Calculated properties

## WF$_6$ on clean monoclinic ZrO$_2$(001), coverage 0.93 per nm², reacted: split into WOF4 (with O from the surface, on O and Zr) and 2 × F (on Zr), 2 W-F bonds opened
ωB97M-V//r2SCAN+rVV10 results
remark: not checked against measurements; the surface is metastable, as it has a lower form; other products may be lower
reactive adsorption energy from the gas (negative if exothermic): -5.76 eV

## the aqueous cleavage of the Ge-Si bond of GeH3-SiH3 (a cluster model of SiGe) by NH2O⁻, 3 further explicit waters, etchant at 1 mol/L, direct path with no adduct
DLPNO-CCSD(T)/CBS//B3LYP-D4 plus ωB97M-V/SMD solvation results
remark: this method missed its lab check
Gibbs energy of the reactant complex relative to the separated reactants (25 °C): 30.9 kJ/mol
Gibbs energy of the intermediate relative to the separated reactants (with the bond broken and a new group on the center, 25 °C): 104.9 kJ/mol
Gibbs energy of the second transition state relative to the separated reactants (H transfer, 25 °C): 130.5 kJ/mol
Gibbs energy of the product complex relative to the separated reactants (25 °C): 32.2 kJ/mol

## bare Cu2O(111), surface Cu atom (bonded to 2 H and O, and to C of the adsorbate; 0.6 Å below the adsorbate-free surface's top heavy atom) beside reacted AlMe2(OiPr) (split into C4H10AlO (on Cu and O) and CH3 (on O)), coverage 0.81 per nm²
r2SCAN ΔSCF on r2SCAN+rVV10 geometries results
remark: its lab check passed, but had no case like this; another termination may be more stable; the surface is metastable, as it has a lower form; includes a rearrangement of the slab; its calibration, in a metal, may not carry over; other products may be lower; less sure for a transition metal in a compound
core-level Cu 2p3/2 binding energy (from the vacuum level of the adsorbate-free surface, calibrated to one measured line): 938.02 eV

## bixbyite In2O3 (space group Ia-3), Li on In's site, C2-symmetric In site, charge +1, 1 unpaired electron
r2SCAN results
remark: rough, as an atom is too loosely held to be harmonic
on-site force constant of Li (softest direction): 1.8 eV/Å²
on-site force constant of Li (intermediate direction): 3.5 eV/Å²
on-site force constant of Li (stiffest direction): 4.7 eV/Å²

## N$_2$H$_4$* → NH$_2$NH* + H* on Rh(111) precovered with 3.0 PF$_3$/nm², 1.01 nm² cell
harmonic transition-state theory on RPBE//rev-vdW-DF2 results
remark: any barrier to entering the layer is left out
log10 of the reaction probability per collision from the gas (300 °C, if the layer doesn't block it): -5.7

## amorphous InGaZnO$_4$ with a surface OH density of 6.9 nm⁻², band of the Ti-O stretch of O bonded to Ga and Ti (one mode per cell) at the reacting site after the step O-H* + TiCl4 → O-TiCl3* + HCl, 1.2 nm² cell
PBEsol results
remark: such values missed their lab check in r2SCAN+rVV10; one small patch, and a learned potential made the glass; the product may have lower forms
harmonic wavenumber: 852 cm-1

## hexagonal Ru (space group P6$_3$/mmc), atomic sulfur adsorbed on the (0001) surface, unreconstructed, with the B step (close-packed, with a triangular microfacet), on the vicinal (01-19) surface with terraces 10.5 Å wide on average, between A and B steps in turn, one S per 8.1 Å of step, with S in the terrace's middle, in an fcc hollow, bonded to 3 Ru of the terrace
RPBE on rescaled PBEsol geometries results
remark: not checked against measurements
energy relative to its best terrace site: 0.11 eV

## alpha-cristobalite SiO$_2$ (101) surface carrying 4.9 × 10¹⁴ single silanols/cm², band of the Si-Si stretch of Si bonded to three Cl and Si (mixed with the symmetric Si-Cl stretch of Cl bonded to Si; one mode per cell) at the reacting site after the step O-SiMe3* + Si2Cl6 → O-Si(SiCl3)Cl2* + SiMe3Cl (earlier: SiMe3(NMe2) binds at O-H and loses NMe2 as HNMe2; SiCl3 = trichlorosilyl), 1.6 nm² cell
r2SCAN+rVV10 results
remark: not checked against measurements; the product may have lower forms
infrared intensity (per cell, field normal to the surface): 9.6 km/mol

## N2O adsorbed on Ge(100)-(2×1), with one OH and one H on each dimer, and every OH on the same side of the row, coverage 0.78 per nm², intact
r2SCAN+rVV10 results
remark: at best metastable, as a reacted form is lower in r2SCAN+rVV10
deformation energy of the surface: 0.06 eV
deformation energy of the adsorbate: 0.00 eV
interaction energy of the deformed adsorbate and surface: -0.36 eV
nonlocal dispersion term of the adsorption energy: -0.14 eV
zero-point energy change on adsorption: 0.02 eV
highest harmonic wavenumber of the adsorbate: 2351 cm-1

## amorphous ternary oxide containing gallium and zinc in a mole ratio of 5 to 1, O atom (of a hydroxyl; neighbours Ga at 1.85 Å (which has 4 O), Zn at 2.12 Å (4 O); H at 0.982 Å; 0.98 Å from the defect) at interstitial H (charge +1; as a hydroxyl; nearest metals Ga at 2.3 Å, Zn at 2.4 Å, Zn at 2.8 Å, Ga at 3.0 Å and Ga at 3.3 Å)
r2SCAN results
remark: such values missed their lab check; a learned potential made the glass; the sign means little, as η is near 1
quadrupole coupling C_Q of ¹⁷O: 6.53 MHz
field-gradient asymmetry η: 0.91

## the aqueous cleavage of the Al-N bond of Al(OH)2(H2O)-NHAl(OH)2(H2O) (a cluster model of AlN) by water (helped by NH3), 3 further explicit waters, etchant at 1 mol/L, hydrolysis
LC-ωPBE-D3(BJ)/SMD//B3LYP-D4 results
remark: this method missed its lab check; includes the metal's uptake of water; the metal may hold too few waters; forms with a further bridge, which can be much lower, were left out
Gibbs energy of the transition state relative to the separated reactants (Al-N breaks, 25 °C): 28.3 kJ/mol
Gibbs energy of the product complex relative to the separated reactants (25 °C): -69.2 kJ/mol

## cubic SiC (space group F$\bar{4}$3m), Al_i at the C core of the Lomer edge dislocation, Burgers vector 1/2⟨110⟩, line along ⟨110⟩, glide plane (001), core structure: 5/7 ring, one defect per 12.3 Å of line
HSE06 on r2SCAN geometries results
remark: the same calculation in r2SCAN missed its lab check in Si; the crystal between the cell's cores is strongly sheared
binding energy to the dislocation (positive if they attract, Fermi level 0.34 eV above the valence band): 2.11 eV
binding energy to the dislocation (positive if they attract, Fermi level 2.18 eV above the valence band): 5.34 eV